Calculated properties

We ran r2SCAN on MgMn6GaGe5 (magnesium manganese gallium germanide) (Cm, no. 8) and found that its elastic constant (C11) is 150 GPa, its elastic constant (C12) is 21.6 GPa, its elastic constant (C13) is 51.4 GPa, its elastic constant (C22) is 127 GPa, its elastic constant (C23) is 48.4 GPa and its elastic constant (C33) is 216 GPa.